cubic Ag2O [Pn-3m], +0.8% uniaxial strain along [110] | PET-OMat-S (machine-learned potential) | ΔE vs. the undeformed cell -0.273 meV atom⁻¹ | uniaxial stress σ (positive in tension) -0.208 GPa
ordered Sc₀.₅In₀.₅N [C2/m, No. 12], biaxially strained by +0.5% in the (001) plane | PET-MAD-S 1.6 (machine-learned potential) | ΔE vs. the undeformed cell 0.665 meV atom⁻¹ | ⟨σ∥⟩ (tension positive) 1.788 GPa
cesium scandium double molybdate (CsScMo₂O₈) [P-3m1, No. 164], uniaxial [1-100] strain of +1%, laterally clamped | CHGNet 0.3.0 (machine-learned potential) | ΔE vs. the undeformed cell 0.369 meV atom⁻¹ | uniaxial stress σ (positive in tension) 0.534 GPa
dicobalt silicate (Co₂SiO₄) [Fd-3m, No. 227], biaxially strained by +1.6% in the (110) plane | PET-OMat-S (machine-learned potential) | ΔE vs. the undeformed cell 5.034 meV atom⁻¹ | ⟨σ∥⟩ (tension positive) 5.070 GPa
ordered Ta₀.₅Nb₀.₅C [R-3m, No. 166], biaxially strained by +1.5% in the (0001) plane | PET-MAD-S 1.6 (machine-learned potential) | ΔE vs. the undeformed cell 5.200 meV atom⁻¹ | ⟨σ∥⟩ (tension positive) 5.084 GPa
MoO₈Pb₂W [I-4, No. 82], under uniaxial strain of -3% in the [110] direction | PET-OMat-S (machine-learned potential) | ΔE vs. the undeformed cell 3.918 meV atom⁻¹ | uniaxial stress σ (positive in tension) -2.696 GPa
MnFeNi6 [P4/mmm], -3.6% biaxial strain in the (001) plane, other dimensions held | MEAM (force field) | ΔE vs. the undeformed cell 40.68 meV atom⁻¹ | ⟨σ∥⟩ (tension positive) -17.61 GPa
spinel AlO₄V₂ [Fd-3m, No. 227], [110]–[001] shear strain: +6.75% | MACE-MPA-0 (machine-learned potential) | ΔE vs. the undeformed cell 5.364 meV atom⁻¹ | shear stress 3.159 GPa
hexagonal lanthanum oxysulphide [P-3m1, No. 164], (0001)-plane biaxial strain: +1.5%, cell clamped out of plane | GGA-PBE | ΔE vs. the undeformed cell 5.738 meV atom⁻¹ | ⟨σ∥⟩ (tension positive) 3.150 GPa
ordered AlP₀.₅As₀.₅ [R3m, No. 160], biaxially strained by -1% in the (0001) plane | GFN1-xTB (tight binding) | ΔE vs. the undeformed cell 2.023 meV atom⁻¹ | ⟨σ∥⟩ (tension positive) -1.538 GPa
AgAuCu₂ [P3m1, No. 156], (10-10)-plane biaxial strain: +2.4%, cell clamped out of plane | GGA-PBEsol (remark: doubtful) | ΔE vs. the undeformed cell 12.97 meV atom⁻¹ | ⟨σ∥⟩ (tension positive) 6.839 GPa
tetragonal lead titanium oxide [P4mm, No. 99], under uniaxial strain of +1.2% in the [001] direction | GGA-PBE | ΔE vs. the undeformed cell 0.195 meV atom⁻¹ | uniaxial stress σ (positive in tension) 0.359 GPa
Ga₄SSe₂Te [R3m, No. 160], uniaxial [11-20] strain of -2.25%, laterally clamped | PET-MAD-S 1.6+D3(BJ) (machine-learned potential) | ΔE vs. the undeformed cell 3.820 meV atom⁻¹ | uniaxial stress σ (positive in tension) -2.277 GPa
PtFe [R-3m], -3% biaxial strain in the (0001) plane, other dimensions held | MACE-MPA-0 (machine-learned potential) (remark: not the ground state) | ΔE vs. the undeformed cell 36.02 meV atom⁻¹ | ⟨σ∥⟩ (tension positive) -15.25 GPa
AgW₃ [P2/m, No. 10], biaxially strained by +1% in the (010) plane | PET-OMAD-S (machine-learned potential) | ΔE vs. the undeformed cell 4.188 meV atom⁻¹ | ⟨σ∥⟩ (tension positive) 4.100 GPa
ordered Cd₀.₅Zn₀.₅Cl₂ [C2/m, No. 12], [010]–[001] shear strain: +3% | PBEsol+D3(BJ) | ΔE vs. the undeformed cell 1.398 meV atom⁻¹ | shear stress 0.686 GPa